Q: What does r²SCAN+rVV10 give for one N2 molecule in amorphous Si:H at 10 at.% H concentration (cell composition H12Si108) (lowest-energy interstitial site of one cell, centre 2.61 Å from the nearest pristine host atom, shortest contact with the host N···H 2.57 Å, static configuration) (remark: a learned potential made the glass; for the intact gas, which may also react with the glass)?
A: The harmonic vibrational frequency of the guest's highest mode with the glass atoms frozen is 2460 1/cm, the guest harm. vib. freq. (2nd highest, glass fixed) is 130 1/cm, the harmonic wavenumber ν̃ of the 3rd highest guest mode in a rigid glass matrix is 120 1/cm, the 4th highest harmonic frequency from the guest-only partial Hessian is 90 1/cm, the 5th highest harmonic frequency from the guest-only partial Hessian is 80 1/cm and the 6th highest harmonic frequency from the guest-only partial Hessian is 70 1/cm.

Q: What does r²SCAN+rVV10 give for one He atom in amorphous SiO2 of low density (at one cell's bottleneck, in a ring of 9 Si and 9 O atoms, centred 2.86 Å from the nearest atom of the undisturbed glass, closest contact He to O 2.88 Å, at the transition state) (remark: the glass is a bond-switching model)?
A: The harmonic vibrational frequency of the guest's highest mode with the glass atoms frozen is 160 1/cm and the guest harm. vib. freq. (2nd highest, glass fixed) is 100 1/cm.

Task: estimate the r²SCAN+rVV10 result for one N2 molecule in amorphous hydrogenated silicon carbonitride (a-SiCN:H) containing 39 at.% hydrogen (Si36N22C28H54 model) (saddle-point configuration at one amorphous cell's bottleneck, nearest atom 1.94 Å from the bottleneck center in the gas-free matrix, minimum penetrant–matrix distance N–H 2.20 Å) (remark: the glass is a bond-switching model; a lower path may be missing).
Answer: harmonic vibrational frequency of the guest's highest mode with the glass atoms frozen 2480 1/cm, guest harm. vib. freq. (2nd highest, glass fixed) 220 1/cm, harmonic wavenumber ν̃ of the 3rd highest guest mode in a rigid glass matrix 180 1/cm, 4th highest harmonic frequency from the guest-only partial Hessian 170 1/cm and 5th highest harmonic frequency from the guest-only partial Hessian 140 1/cm

Task: estimate the r²SCAN+rVV10 result for one Ne atom in amorphous carbon-doped silicon oxide (SiCOH) with a methyl/Si molar ratio of unity (represented by Si22C22O33H66) (saddle-point configuration at one amorphous cell's bottleneck, nearest atom 1.87 Å from the bottleneck center in the gas-free matrix, minimum penetrant–matrix distance Ne–H 2.29 Å) (remark: the glass is a bond-switching model; the gas only turns or shifts at the saddle).
Answer: harmonic vibrational frequency of the guest's highest mode with the glass atoms frozen 120 1/cm and guest harm. vib. freq. (2nd highest, glass fixed) 100 1/cm

Q: What does r²SCAN+rVV10 give for one Xe atom in phosphorus-doped oxide (PSG) with 1 P per 8 Si (Si32P4O74 cell) (saddle-point configuration at one amorphous cell's bottleneck, nearest atom 2.83 Å from the bottleneck center in the gas-free matrix, minimum penetrant–matrix distance Xe–O 3.06 Å) (remark: the glass is a bond-switching model; bonds of the glass change; the gas only turns or shifts at the saddle; counted from a lower form of the glass)?
A: The harmonic vibrational frequency of the guest's highest mode with the glass atoms frozen is 120 1/cm and the guest harm. vib. freq. (2nd highest, glass fixed) is 100 1/cm.

Q: What does r²SCAN+rVV10 give for one CO2 molecule in vitreous Si4O5N2 (lowest-energy interstitial site of one cell, centre 2.55 Å from the nearest pristine host atom, shortest contact with the host C···O 2.62 Å, static configuration) (remark: a learned potential made the glass; for the intact gas, which may also react with the glass)?
A: The harmonic vibrational frequency of the guest's highest mode with the glass atoms frozen is 2420 1/cm, the guest harm. vib. freq. (2nd highest, glass fixed) is 1360 1/cm, the harmonic wavenumber ν̃ of the 3rd highest guest mode in a rigid glass matrix is 630 1/cm, the 4th highest harmonic frequency from the guest-only partial Hessian is 610 1/cm, the 5th highest harmonic frequency from the guest-only partial Hessian is 200 1/cm and the 6th highest harmonic frequency from the guest-only partial Hessian is 180 1/cm.

Q: What does r²SCAN+rVV10 give for one N2 molecule in porous organosilicate glass (SiCOH) with two methyl groups to three Si (modelled as Si27C18O45H54) (at one cell's lowest site, centred 3.05 Å from the nearest atom of the undisturbed glass, closest contact N to H 2.83 Å, at rest) (remark: the glass is a bond-switching model)?
A: The harmonic vibrational frequency of the guest's highest mode with the glass atoms frozen is 2500 1/cm, the guest harm. vib. freq. (2nd highest, glass fixed) is 80 1/cm, the harmonic wavenumber ν̃ of the 3rd highest guest mode in a rigid glass matrix is 70 1/cm, the 4th highest harmonic frequency from the guest-only partial Hessian is 50 1/cm and the 5th highest harmonic frequency from the guest-only partial Hessian is 40 1/cm.

Q: What does r²SCAN+rVV10 give for one N2 molecule in vitreous Al2O3 (lowest-energy interstitial site of one cell, centre 2.32 Å from the nearest pristine host atom, shortest contact with the host N···Al 2.14 Å, static configuration) (remark: a learned potential made the glass; for the intact gas, which may also react with the glass)?
A: The harmonic vibrational frequency of the guest's highest mode with the glass atoms frozen is 2470 1/cm, the guest harm. vib. freq. (2nd highest, glass fixed) is 330 1/cm, the harmonic wavenumber ν̃ of the 3rd highest guest mode in a rigid glass matrix is 270 1/cm, the 4th highest harmonic frequency from the guest-only partial Hessian is 240 1/cm, the 5th highest harmonic frequency from the guest-only partial Hessian is 220 1/cm and the 6th highest harmonic frequency from the guest-only partial Hessian is 160 1/cm.

Task: estimate the r²SCAN+rVV10 result for one CH4 molecule in Si40O40N18C10H14 model of amorphous SiOCN with 11 at.% hydrogen (energetically preferred site in one glass model, centered 2.94 Å from the nearest atom of the unperturbed network, closest approach H–H at 2.45 Å, guest at rest) (remark: the glass is a bond-switching model).
Answer: harmonic vibrational frequency of the guest's highest mode with the glass atoms frozen 3130 1/cm, guest harm. vib. freq. (2nd highest, glass fixed) 3110 1/cm, harmonic wavenumber ν̃ of the 3rd highest guest mode in a rigid glass matrix 3110 1/cm, 4th highest harmonic frequency from the guest-only partial Hessian 2990 1/cm, 5th highest harmonic frequency from the guest-only partial Hessian 1550 1/cm and 6th highest harmonic frequency from the guest-only partial Hessian 1540 1/cm

Q: What does r²SCAN+rVV10 give for one H2O molecule in Si28B24N54C8H10 model of amorphous SiBCN with 8 at.% hydrogen (lowest-energy interstitial site of one cell, centre 1.9 Å from the nearest pristine host atom, shortest contact with the host O···B 1.61 Å, static configuration) (remark: the glass is a bond-switching model; for the intact gas, which may also react with the glass)?
A: The harmonic vibrational frequency of the guest's highest mode with the glass atoms frozen is 3130 1/cm, the guest harm. vib. freq. (2nd highest, glass fixed) is 3080 1/cm, the harmonic wavenumber ν̃ of the 3rd highest guest mode in a rigid glass matrix is 1550 1/cm, the 4th highest harmonic frequency from the guest-only partial Hessian is 1090 1/cm, the 5th highest harmonic frequency from the guest-only partial Hessian is 1020 1/cm and the 6th highest harmonic frequency from the guest-only partial Hessian is 670 1/cm.

Task: estimate the r²SCAN+rVV10 result for one Ne atom in vitreous TiO2 (lowest-energy interstitial site of one cell, centre 2.58 Å from the nearest pristine host atom, shortest contact with the host Ne···O 2.65 Å, static configuration) (remark: a learned potential made the glass).
Answer: harmonic vibrational frequency of the guest's highest mode with the glass atoms frozen 160 1/cm, guest harm. vib. freq. (2nd highest, glass fixed) 150 1/cm and harmonic wavenumber ν̃ of the 3rd highest guest mode in a rigid glass matrix 50 1/cm

Q: What does r²SCAN+rVV10 give for one Ar atom in vitreous HfSiO4 (lowest-energy interstitial site of one cell, centre 3.32 Å from the nearest pristine host atom, shortest contact with the host Ar···O 3.37 Å, static configuration) (remark: a learned potential made the glass)?
A: The harmonic vibrational frequency of the guest's highest mode with the glass atoms frozen is 60 1/cm, the guest harm. vib. freq. (2nd highest, glass fixed) is 60 1/cm and the harmonic wavenumber ν̃ of the 3rd highest guest mode in a rigid glass matrix is 30 1/cm.